{"compound": "PtNiSi2(100) surface", "space_group": "Pmn21", "system": "3.5 Å thin film", "method": "PBE", "surface energy [J/m²]": 1.61}
{"compound": "ordered Ga0.6Al0.4As0.8Sb0.2(010) surface", "space_group": "Imm2", "system": "8.3 Å thin film", "method": "PBEsol", "remark": "doubtful: it includes the strain energy of another functional's geometry", "surface energy [J/m²]": 0.69}
{"compound": "Au3Cu(111) surface", "space_group": "Pm-3m", "system": "4.6 Å thin film", "method": "PBEsol", "surface energy [J/m²]": 1.06}
{"compound": "zinc-blende gallium antimonide(110) surface", "space_group": "F-43m", "system": "8.8 Å thin film", "method": "revPBE", "remark": "doubtful: it includes the strain energy of another functional's geometry", "surface energy [J/m²]": 0.39}
{"compound": "beta-LiAsSe2(010) surface", "system": "5.4 Å thin film", "method": "r2SCAN+D3(BJ)", "remark": "doubtful: it includes the strain energy of another functional's geometry", "surface energy [J/m²]": 0.25}
{"compound": "PtPdSi2(100) surface", "space_group": "Pmn21", "system": "3.5 Å thin film", "method": "PBEsol", "surface energy [J/m²]": 1.43}
{"compound": "Si3C(110) surface", "space_group": "Imm2", "system": "6.5 Å thin film", "method": "r²SCAN", "surface energy [J/m²]": 1.65}
{"compound": "Nb2CN(10-10) surface", "space_group": "P-3m1", "system": "10.4 Å thin film", "method": "LDA", "remark": "doubtful: it includes the strain energy of another functional's geometry", "surface energy [J/m²]": 2.76}
{"compound": "pyrite-type iridium ditelluride(001) surface", "system": "9.8 Å thin film", "method": "vdW-DF-cx", "remark": "doubtful: it includes the strain energy of another functional's geometry", "surface energy [J/m²]": 0.82}
{"compound": "α-Zr", "space_group": "P63/mmc", "system": "(0001) surface, 10.2 Å film", "method": "PBE", "surface energy [J/m²]": 1.61, "experiment": "Zr (α (hcp), P63/mmc): mean surface energy = 1.9 J/m²"}
{"compound": "ordered InAs0.6Sb0.4(100) surface", "space_group": "Imm2", "system": "9.0 Å thin film", "method": "LDA", "remark": "doubtful: it includes the strain energy of another functional's geometry", "surface energy [J/m²]": 0.57}
{"compound": "KScO2(11-20) surface", "space_group": "R-3m", "system": "7.9 Å thin film", "method": "MACE-MPA-0 (machine-learned potential)", "surface energy [J/m²]": 0.94}
{"compound": "L21 Ni2MnSn(110) surface", "system": "4.3 Å thin film", "method": "PBE", "surface energy [J/m²]": 1.22}
{"compound": "tetragonal germanium dioxide(001) surface", "system": "5.8 Å thin film", "method": "PBEsol+D3(BJ)", "remark": "doubtful: it includes the strain energy of another functional's geometry", "surface energy [J/m²]": 1.73}
{"compound": "tantalum pentoxide(010) surface", "space_group": "Cmmm", "system": "19.5 Å thin film", "method": "PBE", "remark": "doubtful: it includes the strain energy of another functional's geometry", "surface energy [J/m²]": 0.60}
{"compound": "Al3NAs2(100) surface", "space_group": "I-4m2", "system": "3.8 Å thin film", "method": "PBE", "surface energy [J/m²]": 0.54}